DFT results

compound	symmetry	theory	result
La3Pd2Au9	Immm	r²SCAN	density of states at the Fermi energy 0.33 per eV per atom
GaIrS3	P2_1/m, #11	r²SCAN+rVV10 shifted to the HSE06 gap	theoretical offset of the absorption onset above the band gap 0.35 eV; photon energy at which the direct absorption coefficient reaches 10 μm⁻¹ 2.85 eV; direct-transition absorption coefficient α(589 nm) 0.00 per μm; η_max of an ideal 0.5 μm thick solar cell (direct transitions only) 13.6 %
Nb4InC2N	P-6m2, #187	r²SCAN	niobium 4d density of states at the Fermi energy per eV per niobium atom 0.60; indium 5s density of states at the Fermi energy per eV per indium atom 0.040; indium 5p density of states at the Fermi energy per eV per indium atom 0.20; carbon 2p density of states at the Fermi energy per eV per carbon atom 0.096; nitrogen 2p density of states at the Fermi energy per eV per nitrogen atom 0.11
Ta2CrAl3	R-3m, #166	r²SCAN	⟨q_Bader⟩(Ta) 0.29 e; ⟨q_Bader⟩(Cr) -2.73 e; ⟨q_Bader⟩(Al) 0.72 e